Task: estimate the MACE-MPA-0 (machine-learned potential) result for Ti₂PtPd intermetallic in Cmmm.
Answer: bulk modulus 176 GPa

Task: estimate the DFT (PBEsol) result for Ta2W3Mo4 in P-3m1.
Answer: bulk modulus 279 GPa

Task: estimate the N12 result for ScPdSi in P63/mmc.
Answer: bulk modulus 144 GPa

Task: estimate the hybrid DFT (HSE06) result for Sr2Ag6AlGa3 in P-6m2.
Answer: bulk modulus 61 GPa

Task: estimate the MACE-MPA-0 (machine-learned potential) result for PtAuAg₂ intermetallic in P4mm.
Answer: bulk modulus 120 GPa

Task: estimate the DFT (PBEsol) result for ordered Cd₀.₂Zn₀.₈S₀.₈Se₀.₂ in R3m.
Answer: bulk modulus 70 GPa

Task: estimate the SevenNet-0 (machine-learned potential) result for Y4Ga2Al in R-3m.
Answer: bulk modulus 54 GPa

Task: estimate the DFT (PBEsol) result for PdNiGa intermetallic in P4/nmm.
Answer: bulk modulus 177 GPa